ordered Mg₀.₇₅Cd₀.₂₅O (Pmn2₁) by AMSET without the carriers' screening of phonons (r2SCAN's bands fitted to HSE06's, with spin-orbit coupling) -> AMSET hole drift mobility at T = 900 K 0.0 cm2/V·s, p-type PF_max (AMSET, 900 K) 2.0 μW/(cm K²), p-type Seebeck coefficient S (10¹⁹ cm⁻³, 900 K, AMSET) 621 μV K⁻¹, dimensionless figure of merit at 900 K, optimized over hole concentration, for an assumed phonon thermal conductivity 0.17, AMSET hole mobility along the second-best axis at 900 K 0.0 cm2/V·s, hole POP scattering rate at 900 K (undoped crystal) 889.0 per ps
Al₂GeS (I4̄2d) by AMSET without the carriers' screening of phonons (r2SCAN's bands fitted to HSE06's, with spin-orbit coupling) -> AMSET hole drift mobility at T = 900 K 8 cm2/V·s, p-type PF_max (AMSET, 900 K) 38.1 μW/(cm K²), p-type Seebeck coefficient S (10¹⁹ cm⁻³, 900 K, AMSET) 600 μV K⁻¹, dimensionless figure of merit at 900 K, optimized over hole concentration, for an assumed phonon thermal conductivity 1.68, AMSET hole mobility along the second-best axis at 900 K 7 cm2/V·s, hole POP scattering rate at 900 K (undoped crystal) 139.1 per ps
Ba₃Sn₂P₄ (P2₁/c) by AMSET without the carriers' screening of phonons (r2SCAN's bands fitted to HSE06's, with spin-orbit coupling) -> AMSET hole drift mobility at T = 900 K 1 cm2/V·s, p-type PF_max (AMSET, 900 K) 2.9 μW/(cm K²), p-type Seebeck coefficient S (10¹⁹ cm⁻³, 900 K, AMSET) 535 μV K⁻¹, dimensionless figure of merit at 900 K, optimized over hole concentration, for an assumed phonon thermal conductivity 0.23, AMSET hole mobility along the second-best axis at 900 K 1 cm2/V·s, hole POP scattering rate at 900 K (undoped crystal) 479.4 per ps
Al₂CS (I4̄2d) by AMSET without the carriers' screening of phonons (r2SCAN's bands fitted to HSE06's, with spin-orbit coupling) -> AMSET hole drift mobility at T = 900 K 6 cm2/V·s, p-type PF_max (AMSET, 900 K) 27.2 μW/(cm K²), p-type Seebeck coefficient S (10¹⁹ cm⁻³, 900 K, AMSET) 575 μV K⁻¹, dimensionless figure of merit at 900 K, optimized over hole concentration, for an assumed phonon thermal conductivity 1.28, AMSET hole mobility along the second-best axis at 900 K 7 cm2/V·s, hole POP scattering rate at 900 K (undoped crystal) 251.9 per ps
GeBr₂F₂ (C2/c) by AMSET without the carriers' screening of phonons (r2SCAN's bands fitted to HSE06's, with spin-orbit coupling) -> AMSET hole drift mobility at T = 900 K 0.0 cm2/V·s, p-type PF_max (AMSET, 900 K) 1.1 μW/(cm K²), p-type Seebeck coefficient S (10¹⁹ cm⁻³, 900 K, AMSET) 636 μV K⁻¹, dimensionless figure of merit at 900 K, optimized over hole concentration, for an assumed phonon thermal conductivity 0.10, AMSET hole mobility along the second-best axis at 900 K 0.0 cm2/V·s, hole POP scattering rate at 900 K (undoped crystal) 1117.3 per ps
ordered Mg₀.₂Zn₀.₈Te (P3m1) by AMSET without the carriers' screening of phonons (r2SCAN's bands fitted to HSE06's, with spin-orbit coupling) -> AMSET hole drift mobility at T = 900 K 11 cm2/V·s, p-type PF_max (AMSET, 900 K) 10.1 μW/(cm K²), p-type Seebeck coefficient S (10¹⁹ cm⁻³, 900 K, AMSET) 427 μV K⁻¹, dimensionless figure of merit at 900 K, optimized over hole concentration, for an assumed phonon thermal conductivity 0.59, AMSET hole mobility along the second-best axis at 900 K 15 cm2/V·s, hole POP scattering rate at 900 K (undoped crystal) 165.8 per ps
MgHgSeS (P3m1), temperature: 900, carriers: holes, doping: 19 by AMSET, without screening, in r2SCAN with spin-orbit coupling -> AMSET hole drift mobility at T = 900 K 2 cm2/V·s, p-type Seebeck coefficient S (10¹⁹ cm⁻³, 900 K, AMSET) 543 μV K⁻¹, p-type PF_max (AMSET, 900 K) 8.7 μW/(cm K²)
MgSnP₂ (I4̄2d) by AMSET without the carriers' screening of phonons (r2SCAN's bands fitted to HSE06's, with spin-orbit coupling) -> AMSET hole drift mobility at T = 900 K 17 cm2/V·s, p-type PF_max (AMSET, 900 K) 32.0 μW/(cm K²), p-type Seebeck coefficient S (10¹⁹ cm⁻³, 900 K, AMSET) 508 μV K⁻¹, dimensionless figure of merit at 900 K, optimized over hole concentration, for an assumed phonon thermal conductivity 1.40, AMSET hole mobility along the second-best axis at 900 K 16 cm2/V·s, hole POP scattering rate at 900 K (undoped crystal) 122.6 per ps
Ba₂SbBr (R3̄m) by AMSET without the carriers' screening of phonons (r2SCAN's bands fitted to HSE06's, with spin-orbit coupling) -> AMSET hole drift mobility at T = 900 K 1 cm2/V·s, p-type PF_max (AMSET, 900 K) 1.5 μW/(cm K²), p-type Seebeck coefficient S (10¹⁹ cm⁻³, 900 K, AMSET) 521 μV K⁻¹, dimensionless figure of merit at 900 K, optimized over hole concentration, for an assumed phonon thermal conductivity 0.13, AMSET hole mobility along the second-best axis at 900 K 1 cm2/V·s, hole POP scattering rate at 900 K (undoped crystal) 1013.1 per ps
Ag2ZnIn2S5 (Cm) by AMSET without the carriers' screening of phonons (r2SCAN's bands fitted to HSE06's, with spin-orbit coupling) -> AMSET hole drift mobility at T = 900 K 5 cm2/V·s, p-type PF_max (AMSET, 900 K) 4.1 μW/(cm K²), p-type Seebeck coefficient S (10¹⁹ cm⁻³, 900 K, AMSET) 438 μV K⁻¹, dimensionless figure of merit at 900 K, optimized over hole concentration, for an assumed phonon thermal conductivity 0.32, AMSET hole mobility along the second-best axis at 900 K 2 cm2/V·s, hole POP scattering rate at 900 K (undoped crystal) 338.5 per ps
ordered Mg₀.₅Zn₀.₅S (P4̄m2) by AMSET without the carriers' screening of phonons (r2SCAN's bands fitted to HSE06's, with spin-orbit coupling) -> AMSET hole drift mobility at T = 900 K 3 cm2/V·s, p-type PF_max (AMSET, 900 K) 15.1 μW/(cm K²), p-type Seebeck coefficient S (10¹⁹ cm⁻³, 900 K, AMSET) 584 μV K⁻¹, dimensionless figure of merit at 900 K, optimized over hole concentration, for an assumed phonon thermal conductivity 0.85, AMSET hole mobility along the second-best axis at 900 K 3 cm2/V·s, hole POP scattering rate at 900 K (undoped crystal) 448.6 per ps
Cu₂Ga₂TeSe₃ (C2) by AMSET without the carriers' screening of phonons (r2SCAN's bands fitted to HSE06's, with spin-orbit coupling) -> AMSET hole drift mobility at T = 900 K 24 cm2/V·s, p-type PF_max (AMSET, 900 K) 30.3 μW/(cm K²), p-type Seebeck coefficient S (10¹⁹ cm⁻³, 900 K, AMSET) 468 μV K⁻¹, dimensionless figure of merit at 900 K, optimized over hole concentration, for an assumed phonon thermal conductivity 1.28, AMSET hole mobility along the second-best axis at 900 K 23 cm2/V·s, hole POP scattering rate at 900 K (undoped crystal) 89.1 per ps